Compound	Space group	Case	Method	Remark	Result
Ir3 Mn1	I4/mmm	-	SOGGA	-	electronic DOS in a window of about ±0.4 eV centered on the Fermi energy 0.933 states/eV per atom; highest spin moment of any atom 2.693 μB
IrCuZn6	Pmm2	neutral Ir-on-Zn antisite (site 3 of 4), 32-atom cell	r2SCAN	-	electronic DOS in a window of about ±0.4 eV centered on the Fermi energy 0.327 states/eV per atom
WMo3Ru12	P-6m2	neutral W-on-Ru antisite (next to 2 Mo, 8 Ru and 2 W), 48-atom cell	r2SCAN	-	electronic DOS in a window of about ±0.4 eV centered on the Fermi energy 0.925 states/eV per atom
Al3 Fe2 Si1	Fd-3m	-	optB88-vdW	-	electronic DOS in a window of about ±0.4 eV centered on the Fermi energy 0.579 states/eV per atom
B2 Fe6 Si1	Immm	-	HSE06	-	electronic DOS in a window of about ±0.4 eV centered on the Fermi energy 0.349 states/eV per atom; spin polarisation near the Fermi level -33.51 %; highest spin moment of any atom 2.776 μB
K2AgVCl6	P-3m1	neutral K vacancy, 30-atom cell	r2SCAN	-	electronic DOS in a window of about ±0.4 eV centered on the Fermi energy 0.346 states/eV per atom; spin polarisation near the Fermi level 67.86 %; net spin magnetic moment per cell 5 μB; highest spin moment of any atom 1.623 μB
P1 Pd4 Si1	I41/amd	-	MS-PBEl	-	electronic DOS in a window of about ±0.4 eV centered on the Fermi energy 0.567 states/eV per atom
Ag5 Bi1 Te6	C2/m	neutral antisite silver on the tellurium sublattice (AgTe) (site 2 of 2), 36-atom cell	r2SCAN	-	electronic DOS in a window of about ±0.4 eV centered on the Fermi energy 0.468 states/eV per atom
As1 Pt5 Y1	P4/mmm	silicon at the arsenic position (SiAs), 1 in 4	AM05	-	electronic DOS in a window of about ±0.4 eV centered on the Fermi energy 0.237 states/eV per atom
Ag1 Pd8 Zn2	Immm	-	optB88-vdW	-	electronic DOS in a window of about ±0.4 eV centered on the Fermi energy 0.906 states/eV per atom
Mo1 Nb2 Ta1 W4	Pmmm	neutral vacant molybdenum site (VMo), 32-atom cell	PBEsol	-	electronic DOS in a window of about ±0.4 eV centered on the Fermi energy 0.628 states/eV per atom
C3 Ta1 Ti2	P-3m1	nitrogen at the carbon position (NC) (next to 3 Ta and 3 Ti), 1 in 12	r2SCAN	-	electronic DOS in a window of about ±0.4 eV centered on the Fermi energy 0.254 states/eV per atom
As3 Ca2 La4 N2	I4/mmm	neutral antisite lanthanum on the calcium sublattice (LaCa), 33-atom cell	HSE12	-	electronic DOS in a window of about ±0.4 eV centered on the Fermi energy 0.196 states/eV per atom
Al2 Ca2 Ga1	C2/m	neutral vacant aluminum site (VAl) (4-fold site), 30-atom cell	r2SCAN	-	electronic DOS in a window of about ±0.4 eV centered on the Fermi energy 0.466 states/eV per atom
Ag3 Ga2 Sr1	P-1	neutral carbon interstitial (C_i), 24-atom cell	PBEsol	-	electronic DOS in a window of about ±0.4 eV centered on the Fermi energy 0.420 states/eV per atom
Si2 W1 Zr2	P4/mbm	neutral vacant tungsten site (VW), 30-atom cell	HSE06	-	electronic DOS in a window of about ±0.4 eV centered on the Fermi energy 0.305 states/eV per atom
W2RuCuAl4	Pmm2	-	r2SCAN	-	electronic DOS in a window of about ±0.4 eV centered on the Fermi energy 0.489 states/eV per atom
Co1 Mg2 Zn3	R-3m	neutral vacant magnesium site (VMg), 24-atom cell	BEEF-vdW	-	electronic DOS in a window of about ±0.4 eV centered on the Fermi energy 0.531 states/eV per atom
Ir4Ni	R-3m	-	HSE06	-	electronic DOS in a window of about ±0.4 eV centered on the Fermi energy 0.715 states/eV per atom
Pt2 S3	R-3m	copper at the platinum position (CuPt) (3-fold site), 1 in 12	r2SCAN+rVV10	-	electronic DOS in a window of about ±0.4 eV centered on the Fermi energy 0.244 states/eV per atom
CsCl-type LaTl	Pm-3m	-	PBEsol	-	electronic DOS in a window of about ±0.4 eV centered on the Fermi energy 0.918 states/eV per atom
La8Ga2Si	P-1	neutral Ga interstitial, 33-atom cell	LDA	-	electronic DOS in a window of about ±0.4 eV centered on the Fermi energy 1.058 states/eV per atom
Ir1 Y1 Zn1	P31m	neutral yttrium self-interstitial (Y_i), 27-atom cell	TM	doubtful: a label or description may not fit the structure that was computed	electronic DOS in a window of about ±0.4 eV centered on the Fermi energy 0.543 states/eV per atom
ScCu6O8	Fm-3m	-	r2SCAN	-	electronic DOS in a window of about ±0.4 eV centered on the Fermi energy 0.414 states/eV per atom